Computed values

compound  space group  system  theory  remark  result  lab value
wurtzite zinc(II) selenide  -  -2.25% uniaxial deformation along [1-100], cell otherwise fixed  evGW0@r²SCAN  -  calculated band gap 2.76 eV  unstrained ZnSe (wurtzite, P63mc): band gap = 2.8 eV
monoclinic calcium lanthanum indium sulfide Ca$_2$LaInS$_4$  P2/m  +2.4% biaxial strain parallel to (001)  rev-vdW-DF2  -  energy relative to the unstrained structure 6.095 meV atom⁻¹; avg. in-plane stress (+ = tension) 1.615 GPa  -
monoclinic Pb$_2$CdS$_2$Se  C2  -  LDA  doubtful: it includes the strain energy of another functional's geometry  ΔE relative to the Imm2 configuration 0.424 meV atom⁻¹  -
tetragonal MgPt$_6$Ga intermetallic  P4/mmm  -  TASK  -  density of electronic states g(E) within roughly 0.2 eV on either side of the Fermi level 0.644 states/eV per atom  -
rhombohedral sodium indium fluoride Na$_5$InF$_8$  R-3m  -  SCAN  doubtful: it includes the strain energy of another functional's geometry  enthalpy of formation -2.93 eV/atom  -
SrZrO3  Cmcm  at 2.5 GPa  r2SCAN  -  lattice parameter a 8.137 Å; unit-cell parameter b 8.241 Å; c 8.205 Å; density ρ 5.476 g/cm^3; avg. NN distance r$_{NN}$ 2.187 Å; smallest first-neighbour distance of zirconium 2.087 Å  SrZrO3 (Pnma) at ambient pressure: density = 5.48 g/cm³
YMnCuSb2  I-4m2  -  HSE06  not the ground state  density of electronic states g(E) within roughly 0.2 eV on either side of the Fermi level 0.424 states/eV per atom; spin polarization near the Fermi level -22.57 %; highest spin magnetic moment among all atomic sites 4.116 μB  -
trigonal magnesium molybdenum fluoride MgMoF$_6$  P-31c  -  mBEEF  -  calculated band gap 0.65 eV  -
K4Ag3AuZr2S8  C2  -  HSE06  -  calculated lowest direct bandgap 2.635 eV  -
monoclinic CdAsI  P2$_1$/m  +1.5% biaxial strain parallel to (001)  rVV10  -  lattice parameter a 4.594 Å; unit-cell parameter b 4.221 Å; c 11.11 Å; density ρ 4.953 g/cm^3; avg. NN distance r$_{NN}$ 2.708 Å; smallest first-neighbour distance of cadmium 2.701 Å  -
CoTaMo4  Cmmm  -  rMS-RPBEl  -  total magnetic moment per atom 0.35 μB/atom  -
orthorhombic Ta$_{11}$W intermetallic  Cmmm  -  MACE-MPA-0 (machine-learned potential)  -  enthalpy of formation -0.01 eV/atom  -
hexagonal gold cobalt oxide AuCoO$_2$  P6$_3$/mmc  -2.25% [0001] uniaxial strain  HSE06  -  lattice parameter a 2.911 Å; density ρ 11.05 g/cm^3; avg. NN distance r$_{NN}$ 1.943 Å; average strain perpendicular to the loading direction 0.697 %  -
trigonal Fe$_3$Co$_2$Mn intermetallic  P-3m1  -  r2SCAN  -  density of electronic states g(E) within roughly 0.2 eV on either side of the Fermi level 0.672 states/eV per atom; spin polarization near the Fermi level -58.49 %; highest spin magnetic moment among all atomic sites 3.186 μB  -
monoclinic lead sulfide Pb$_2$S$_3$  P2$_1$/c  at 2 GPa  r2SCAN  -  density ρ 6.539 g/cm^3; avg. NN distance r$_{NN}$ 2.510 Å; smallest first-neighbour distance of sulfur 2.076 Å; maximum distance from S to its first-shell neighbors 3.423 Å; volume strain ε$_V$ -0.039 %  -
orthorhombic SnSiC$_2$  Pmm2  -  MS2  -  mean atomic volume 14.8 Å³ per atom  -